DFT results

compound & symmetry & functional & remark & energy of mixing from AuIn2 and CuIn2 in the I4/mcm structure [meV/atom] \\
\hline
tetragonal In4AuCu & #97 & HSE06 & doubtful & -8.373 \\